Calculated properties

[RPBE//rev-vdW-DF2] dissociation of adsorbed HCOOH to adsorbed HCO and OH on the Ru(10-15) surface with C2H5 preadsorbed at a coverage of 5.9 nm⁻², simulation cell of 1.35 nm² in the surface plane (remark: not checked against measurements; the layer rearranges into a higher form than its reference, and a lower one may exist; the layer rearranges into a lower form than its reference; the layer has a lower arrangement that the search missed; the search may have missed a lower arrangement of the layer): Δ_rE for separately adsorbed species = -0.45 eV
[r2SCAN+rVV10] (001)-oriented SnF4 surface, ligand transfer F* + TiCl4 → Cl* + TiFCl3, which hands Cl to a top Sn atom (originally bonded to 6 F; already with 2 Cl in place of as many F), lateral cell area of 1.65 nm² (remark: not checked against measurements; a state may be metastable): net reaction energy including product desorption, relative to the separated reactants, for the lowest-energy surface form found = 0.10 eV
[optB88-vdW//rev-vdW-DF2] the reaction HCHO* → HCO* + H* on Rh(111) precovered with 1.9 acac per nm², 1.57 nm² cell, acac: acetylacetonate (remark: not checked against measurements): Δ_rE for separately adsorbed species = -0.29 eV
[RPBE//rev-vdW-DF2] elementary step SiH3CH3* → SiH2CH3* + H* on the Si termination of tetragonal MoSi2(112) at 12.1 nm⁻² O precoverage, simulation cell of 1.24 nm² in the surface plane (remark: not checked against measurements; the surface itself rearranges; the layer has a lower arrangement that the search missed; may include a further rebuilding of the surface): Δ_rE for separately adsorbed species = 0.10 eV
[HSE06-D3(BJ)//r2SCAN+rVV10] otherwise hydrogen-terminated Ge(110) surface, reaction GeCl3* + H* → GeCl2* + HCl(g) (elimination from an adsorbed fragment; the group's Cl leaves with the other site's H) at two bonded surface atoms (Ge-GeCl3 and Ge-H), 1.36 nm² slab cell (remark: not checked against measurements): overall reaction energy, products separated = 2.20 eV, reaction energy with products still adsorbed = 1.90 eV, E_des of the gaseous product = 0.30 eV
[RPBE//rev-vdW-DF2] reaction MoH(NH3)Cp2* → Mo(NH3)Cp2* + H* on Mo/N-terminated β-Mo2N(001) (remark: this method puts whole depositions too far uphill; an adsorbate's ring lies on the surface, and has nearly left its metal): Δ_rE for separately adsorbed species = 0.02 eV
[RPBE//rev-vdW-DF2] reaction Al(acac)(CH3)* → Al(CH3)* + acac* on Al/Cu-terminated η2-CuAl(001) (axes b < c < a), acac: acetylacetonate (remark: this method puts whole depositions too far uphill): Δ_rE for separately adsorbed species = 0.67 eV
[rev-vdW-DF2] reaction Al(C2H5)2(dmap)* → Al(C2H5)(dmap)* + C2H5* on Al-terminated NiAl(100), dmap: 1-dimethylamino-2-propoxide (remark: this method puts whole depositions too far uphill): Δ_rE for separately adsorbed species = -0.73 eV
[RPBE//r2SCAN+rVV10] H-terminated Si0.5Ge0.5(100)-(2×1) with one H per dimer atom, etch step H(g) → H (on the site's neighbour Ge), with the surface's Ge-Ge parted (the first reaction of H• near the Ge-Ge back bond of (*Ge)(*Si)(*SiH)GeH), near the site: one Ge that starts bonded to Si at 2.38, Ge at 2.44, Ge at 2.44 and Ge at 2.46 Å, 1.22 nm² cell (remark: not checked against measurements; one random arrangement of the alloy): ΔE (separated reactants → product) = -0.97 eV
[rev-vdW-DF2 on r2SCAN+rVV10 geometries] amorphous SiOₓ with x = 1.75 (modelled as Si40O70), reaction Si-O + HBr → Si-Br + H-O of one molecule with one Si-O bond, at one 1.65 Å bond picked for a low transition state, with the attacked Si bonded to 3 O and 1 Si, and the leaving O to 2 Si at an angle of 135° to the bond (remark: the same calculation in r2SCAN+rVV10 missed its lab check on reaction energies; the glass is a bond-switching model): product-state energy with the free molecule plus empty glass as the zero of energy (negative = more stable) = -0.16 eV
[r2SCAN+rVV10//rev-vdW-DF2] reaction CuCl* + H* → Cu* + HCl* on Al-terminated θ-CuAl2(001) precovered with 19.2 H per nm², simulation cell of 1.46 nm² in the surface plane (remark: this method puts whole depositions too far uphill): Δ_rE for separately adsorbed species = 1.41 eV
[HSE06-D3(BJ)//r2SCAN+rVV10] β-Si3N4(0001) with a mixed termination of 6.0 NH2 nm⁻² and 6.0 NH nm⁻², etch step (*N)2(*NH)HfF + HCl(g) → (*N)2HfClF···*NH2 (HCl adding across the Hf-N back bond (to *NH); Hf in place of the reacting Si atom; the site also has a dative bond to *NH), periodic slab with a lateral area of 1.50 nm² (remark: not checked against measurements): ΔE (separated reactants → product) = -1.46 eV
[rev-vdW-DF2] the reaction MoO2I* → MoOI* + O* on Mo(111) (remark: this method puts whole depositions too far uphill; a pose with a barely broken bond is lower): Δ_rE for separately adsorbed species = 0.10 eV
[RPBE//rev-vdW-DF2] CCH2CCHCHCC(ads) → CCHCHCC(ads) + CH2C(ads) on Ir(100) (remark: not checked against measurements): Δ_rE for separately adsorbed species = 0.22 eV
[optB88-vdW//rev-vdW-DF2] reaction ZrCp2Cl2* + SiI3* → ZrCp2Cl* + SiClI3* on Si-terminated ZrSi2(021) (axes c < a < b) (remark: this method puts whole depositions too far uphill): Δ_rE for separately adsorbed species = 1.27 eV
[RPBE//r2SCAN+rVV10] Si(100)-(2×1):Cl with one Cl per dimer atom, etch step (*Si)SiCl3 + H2O(g) → *SiH + SiCl3(OH)(g) (H2O breaking the last Si-Si back bond; once the site has reacted with 2 Cl2), periodic slab with a lateral area of 1.18 nm² (remark: not checked against measurements; includes the strain of a crowded layer; may include the relief of strain in an etched pit): ΔE_rxn with reactants and products at infinite separation = -4.43 eV, adsorbed product complex energy with respect to the isolated reactants = -4.21 eV, desorption energy of the gas-phase product = -0.21 eV
[r2SCAN+rVV10//rev-vdW-DF2] decomposition of SiBrN(CH3)2* into SiN(CH3)2* and Br* over Si/Ti-terminated TiSi2(131) in the C54 phase (lattice constants ordered a < b < c) (remark: not checked against measurements; a pose with a barely broken bond is lower): Δ_rE for separately adsorbed species = -1.34 eV
[rev-vdW-DF2] splitting of surface-bound PF into adsorbed fluorine and phosphorus atoms on Al/Ru-terminated RuAl(110) (remark: not checked against measurements): Δ_rE for separately adsorbed species = -0.56 eV
[HSE06-D3(BJ)//r2SCAN+rVV10] monoclinic HfO2(-111) hydroxylated to 2.3 terminal OH/nm² and 2.3 bridging OH/nm², reaction O-H* + GeBr4 → O-GeBr3* + HBr (first ligand exchange), periodic cell with a 1.31 nm² cross section (remark: not checked against measurements): overall reaction energy at the most favourable site found (isolated reactants → isolated products) = -0.83 eV
[r2SCAN+rVV10] otherwise adsorbate-free InP(110) surface, reaction Cl* + H* → HCl(g) (recombinative desorption) at two top atoms that face each other across a trough (In-Cl and P-H), 1.47 nm² slab cell (remark: not checked against measurements): overall reaction energy, products separated = 1.38 eV, reaction energy with products still adsorbed = 1.02 eV, E_des of the gaseous product = 0.37 eV
[RPBE//r2SCAN+rVV10] (2×2) N-adatom reconstruction of AlN(0001) (otherwise H-covered), reaction C2H5* + H* → C2H6(g) (recombinative desorption) at an adatom and the nearest rest atom (N-C2H5 and Al-H), 1.00 nm² slab cell (remark: not checked against measurements): overall reaction energy, products separated = 1.25 eV, reaction energy with products still adsorbed = 1.42 eV, E_des of the gaseous product = -0.18 eV
[RPBE//r2SCAN+rVV10] adsorbate-free TiN(100), etch step *Ti + *NH2 + HCl(g) → *Ti-Cl + NH3(g) (HCl turning NH2 into NH3; once the site has reacted with 2 HCl), lateral cell area of 1.16 nm² (remark: not checked against measurements; other bonds change too): overall reaction energy at the most favorable site found, separated reactants to separated products = -1.41 eV
[r2SCAN+rVV10//rev-vdW-DF2] elementary step SiH3Cl* → SiH3* + Cl* on the Ni/Si-terminated NiSi(111) surface precovered by 0.6 iPr-dad nm⁻², 1.54 nm² cell, iPr-dad: 1,4-diisopropyl-1,4-diazabutadiene (remark: not checked against measurements; an adsorbed state may be short-lived): Δ_rE for separately adsorbed species = -1.61 eV
[rev-vdW-DF2] Al(CH3CH(CH2)CH3)2I(a) → Al(CH3CH(CH2)CH3)2(a) + I(a) on Al-terminated D0_23-type ZrAl3(110) (remark: this method puts whole depositions too far uphill): Δ_rE for separately adsorbed species = -0.38 eV